With r²SCAN, we obtain for K at an interstitial site in monoclinic dysprosium oxide in No. 12 (remark: may include the filling of a band) a binding energy Eb of one inserted K atom of -5.02 eV and an insertion voltage for a single K atom of -5.02 V.
Calculations on interstitial K in Lu2ZrO5 in Cmcm with r²SCAN yield a binding energy Eb of one inserted K atom of -1.83 eV, an insertion voltage for a single K atom of -1.83 V, a change in cell volume induced by one extra potassium atom of 9.1 Å^3 and a difference in total cell magnetic moment (with minus without one interstitial K atom) of 1 μB.
Calculations on K at an interstitial site in ordered Mg₀.₂Hg₀.₄Cd₀.₄Te in No. 119 with r2SCAN+rVV10 (remark: may include the filling of a band, with the framework broken) yield a binding energy Eb of one inserted K atom of 0.58 eV.